Simulation summary

Crystal, Space group, Theory, Remark, Result
Tl2ZrBr6, P4/mnc, rev-vdW-DF2, -, energy required to release solid Br 1.71 eV per Br atom
Cs2PdBr4, I4/mmm, r2SCAN+rVV10, the crystal is unstable, energy required to release solid Br 0.65 eV per Br atom
PdIn4Br4, P-43m, optB86b-vdW, the crystal is unstable, energy required to release solid Br -3.25 eV per Br atom
MgInBr3, Pnma, r2SCAN+rVV10, -, energy required to release solid Br 1.46 eV per Br atom; first-step mass loss due to Br release 21.1 %